{"formula": "V + Zr system (two neutral atoms in free space)", "case": "lowest electronic state found, relative to the separated-atom limit", "xc": "scalar-relativistic ωB97M-V", "remark": "not checked against measurements", "interaction energy (0.25 Å apart) [eV]": 9560.8, "interaction energy (0.3 Å apart) [eV]": 6345.5, "interaction energy (0.35 Å apart) [eV]": 4279.0, "interaction energy (0.4 Å apart) [eV]": 2950.0, "interaction energy (0.45 Å apart) [eV]": 2114.0, "interaction energy (0.5 Å apart) [eV]": 1554.4}
{"formula": "S + Bi system (two neutral atoms in free space)", "case": "lowest electronic state found, relative to the separated-atom limit", "xc": "scalar-relativistic PBE0", "remark": "not checked against measurements; lacks spin-orbit coupling, which matters here", "interaction energy (1 Å apart) [eV]": 164.5, "interaction energy (1.1 Å apart) [eV]": 109.2, "interaction energy (1.2 Å apart) [eV]": 73.07, "interaction energy (1.3 Å apart) [eV]": 48.53, "interaction energy (1.4 Å apart) [eV]": 31.51, "interaction energy (1.5 Å apart) [eV]": 19.64}
{"formula": "an isolated pair of neutral Ca and Y atoms", "case": "lowest electronic state found, relative to the separate atoms", "xc": "scalar-relativistic ωB97M-V", "remark": "not checked against measurements", "interaction energy (2 Å apart) [eV]": 4.184, "interaction energy (2.2 Å apart) [eV]": 2.508, "interaction energy (2.4 Å apart) [eV]": 1.549, "interaction energy (2.6 Å apart) [eV]": 0.904, "interaction energy (2.8 Å apart) [eV]": 0.530}
{"formula": "Sc + Zr system (two neutral atoms in free space)", "case": "lowest electronic state found, relative to the separated-atom limit", "xc": "scalar-relativistic PBE0", "remark": "not checked against measurements", "interaction energy (1.2 Å apart) [eV]": 50.32, "interaction energy (1.3 Å apart) [eV]": 31.91, "interaction energy (1.4 Å apart) [eV]": 19.81, "interaction energy (1.5 Å apart) [eV]": 11.68, "interaction energy (1.6 Å apart) [eV]": 6.329, "interaction energy (1.8 Å apart) [eV]": 0.976}
{"formula": "Ne + Cl system (two neutral atoms in free space)", "case": "lowest electronic state found, relative to the separated-atom limit", "xc": "scalar-relativistic PBE0", "remark": "not checked against measurements", "interaction energy (0.9 Å apart) [eV]": 56.75, "interaction energy (1 Å apart) [eV]": 36.68, "interaction energy (1.1 Å apart) [eV]": 24.77, "interaction energy (1.2 Å apart) [eV]": 17.37, "interaction energy (1.3 Å apart) [eV]": 12.41, "interaction energy (1.4 Å apart) [eV]": 8.824}
{"formula": "Cl + Ta system (two neutral atoms in free space)", "case": "lowest electronic state found, relative to the separated-atom limit", "xc": "scalar-relativistic LDA", "remark": "not checked against measurements; lacks spin-orbit coupling, which matters here", "interaction energy (1.6 Å apart) [eV]": 3.444, "interaction energy (1.8 Å apart) [eV]": -2.691, "interaction energy (2 Å apart) [eV]": -4.877}
{"formula": "O + W system (two neutral atoms in free space)", "case": "lowest electronic state found, relative to the separated-atom limit", "xc": "scalar-relativistic ωB97M-V", "remark": "not checked against measurements; lacks spin-orbit coupling, which matters here", "interaction energy (0.8 Å apart) [eV]": 145.0, "interaction energy (0.9 Å apart) [eV]": 80.72, "interaction energy (1 Å apart) [eV]": 43.88, "interaction energy (1.1 Å apart) [eV]": 21.83, "interaction energy (1.2 Å apart) [eV]": 8.530, "interaction energy (1.3 Å apart) [eV]": 0.585}
{"formula": "Cr + Re system (two neutral atoms in free space)", "case": "lowest electronic state found, relative to the separated-atom limit", "xc": "scalar-relativistic ωB97M-V", "remark": "not checked against measurements", "interaction energy (0.3 Å apart) [eV]": 9955.4, "interaction energy (0.35 Å apart) [eV]": 6627.1, "interaction energy (0.4 Å apart) [eV]": 4503.0, "interaction energy (0.45 Å apart) [eV]": 3137.7, "interaction energy (0.5 Å apart) [eV]": 2247.7, "interaction energy (0.6 Å apart) [eV]": 1220.5}
{"formula": "As + Nb system (two neutral atoms in free space)", "case": "lowest electronic state found, relative to the separated-atom limit", "xc": "scalar-relativistic MP2", "remark": "not checked against measurements", "interaction energy (0.9 Å apart) [eV]": 244.5, "interaction energy (1 Å apart) [eV]": 158.1, "interaction energy (1.1 Å apart) [eV]": 102.8, "interaction energy (1.2 Å apart) [eV]": 66.82, "interaction energy (1.3 Å apart) [eV]": 42.71, "interaction energy (1.4 Å apart) [eV]": 26.68}
{"formula": "Na + Ti system (two neutral atoms in free space)", "case": "lowest electronic state found, relative to the separated-atom limit", "xc": "scalar-relativistic CCSD(T)", "remark": "not checked against measurements", "interaction energy (1.5 Å apart) [eV]": 8.033, "interaction energy (1.6 Å apart) [eV]": 5.591}
{"formula": "P + Re system (two neutral atoms in free space)", "case": "lowest electronic state found, relative to the separated-atom limit", "xc": "scalar-relativistic r2SCAN", "remark": "not checked against measurements; lacks spin-orbit coupling, which matters here", "interaction energy (1.5 Å apart) [eV]": 8.648, "interaction energy (1.6 Å apart) [eV]": 3.244, "interaction energy (1.8 Å apart) [eV]": -2.083, "interaction energy (2 Å apart) [eV]": -3.412}
{"formula": "He + Se system (two neutral atoms in free space)", "case": "lowest electronic state found, relative to the separated-atom limit", "xc": "scalar-relativistic r2SCAN", "remark": "not checked against measurements", "interaction energy (0.3 Å apart) [eV]": 568.9, "interaction energy (0.35 Å apart) [eV]": 397.5, "interaction energy (0.4 Å apart) [eV]": 289.9, "interaction energy (0.45 Å apart) [eV]": 217.2, "interaction energy (0.5 Å apart) [eV]": 164.8, "interaction energy (0.6 Å apart) [eV]": 95.87}